Calculated properties

half-Heusler ScAuSn (space group F-43m); DFT-r2SCAN; net magnetization 0.00 μB per atom
NbNF2 (space group P4mm); DFT-HSE06; net magnetization 0.00 μB per atom
Mn2NbSn (space group P42/mmc); DFT-r2SCAN; net magnetization 0.00 μB per atom
orthorhombic Ta3BN (space group Pnma); DFT-PBE; net magnetization 0.00 μB per atom
AuO (space group C2/m); r2SCAN+rVV10; net magnetization 0.00 μB per atom
orthorhombic CaLu2HfO6 (space group Pmn21); DFT-r2SCAN; net magnetization 0.00 μB per atom
orthorhombic LuBC2 (space group Pbam); DFT-r2SCAN; net magnetization 0.00 μB per atom
scheelite-type sodium periodate (space group I41/a); DFT-r2SCAN; net magnetization 0.00 μB per atom
monoclinic OH2Cl2 (space group Cm); rev-vdW-DF2; net magnetization 0.00 μB per atom
monoclinic RbKCoO3 (space group P21/m); r2SCAN+U; net magnetization 0.00 μB per atom
tetragonal CuFeF4 (space group I4/mcm); DFT-r2SCAN; net magnetization 0.00 μB per atom
hexagonal Hf3Nb2Ga3Si (space group P63/mcm); DFT-r2SCAN; net magnetization 0.00 μB per atom
orthorhombic La2AlGe2 (space group Cmcm); DFT-r2SCAN (remark: the magnetic order is undecided); net magnetization 0.12 μB per atom
cubic Tl2AgGaF6 (space group Fm-3m); DFT-r2SCAN; net magnetization 0.00 μB per atom
hexagonal CaCuGe (space group P63/mmc); DFT-r2SCAN; net magnetization 0.11 μB per atom
Na2Mn2SbAs (space group P4mm); DFT-r2SCAN; net magnetization 0.00 μB per atom
K3TaS4 (space group Cmc21); DFT-PBE; net magnetization 0.00 μB per atom
rhombohedral BC3 (space group R-3m); rev-vdW-DF2; net magnetization 0.00 μB per atom
tetragonal NaLiGa2S4 (space group I-4); HSEsol; net magnetization 0.00 μB per atom
orthorhombic lithium cyanide (space group Pnma); DFT-PBE; net magnetization 0.00 μB per atom
ZrPb2 (space group P6222); DFT-r2SCAN; net magnetization 0.00 μB per atom
A-type thulium oxide; DFT-r2SCAN (remark: 4f moments left out); net magnetization 0.00 μB per atom
rhombohedral cobalt(III) sulfide (space group R-3c); DFT-PBE; net magnetization 0.00 μB per atom
EuHg3 (space group P63/mmc); DFT-r2SCAN; net magnetization 0.00 μB per atom